Calculated properties

At the HSE06 on r2SCAN geometries level, an O atom (bonded to 1 In, 1 Ga and 1 Zn; 3.50 Å from the defect) at an O vacancy (charge 0; the missing O was bonded to 2 In, 1 Ga and 1 Zn; nearest metals Zn at 1.8 Å, Ga at 1.9 Å, In at 2.6 Å, In at 2.6 Å and Ga at 3.3 Å) in low-density amorphous structure of InGaZnO4 at 4.75 grams per cubic centimetre (remark: such values missed their lab check; a learned potential made the glass) shows a nuclear quadrupole coupling constant C_Q of ¹⁷O of 4.52 MHz.